DFT results

SevenNet-0 (machine-learned potential) predicts that Mn2RhN in P-6m2, no. 187 has a wavenumber of the lowest-lying optical phonon at the Brillouin zone centre (negative if imaginary) of 86.46 cm⁻¹.